1. ThPbI6 [P-31c, No. 163], Cl on the I site, 1 in every 24 substituted: GGA-PBEsol substitution energy -0.8 eV